Computed values

| Crystal | Case | Functional | Remark | Result |
|---|---|---|---|---|
| amorphous InGaZnO4 (cooled at 270 K/ps) | In atom (neighbours O at 2.03, 2.06, 2.11 and 2.13 Å; nearest metal Zn at 3.09 Å; 7.7 Å from the defect) at an O vacancy holding one H (charge 0; as H on metal; the missing O was bonded to 1 In and 2 Ga; nearest metals Ga at 1.7 Å, Ga at 1.7 Å, Zn at 2.9 Å, In at 3.4 Å and Zn at 3.5 Å) | LAK on r2SCAN geometries | a learned potential made the glass; this form is never the stable one in HSE06 | net s spin on the atom (in its PAW sphere) 0.003 electrons; net p spin on the atom (in its PAW sphere) 0.003 electrons; net d spin on the atom (in its PAW sphere) 0.001 electrons |
| amorphous Ga-Zn oxide (Ga:Zn = 2:1) | O atom (neighbours Ga at 1.86 Å (which has 4 O), Ga at 1.89 Å (5 O), Ga at 1.99 Å (4 O); 2.48 Å from the defect) at an O vacancy (charge +1; the missing O was bonded to 2 Ga and 1 Zn; nearest metals Ga at 1.6 Å, Zn at 1.8 Å, Ga at 3.1 Å, Zn at 3.3 Å and Ga at 3.5 Å) | LAK on r2SCAN geometries | a learned potential made the glass; this form is never the stable one in HSE06 | net s spin on the atom (in its PAW sphere) 0.014 electrons; net p spin on the atom (in its PAW sphere) 0.079 electrons |